[HISS] Ag4SnSe5 in I4/m, (001) surface, 10.9 Å film (remark: doubtful: it includes the strain energy of another functional's geometry): surface energy = 0.22 J/m2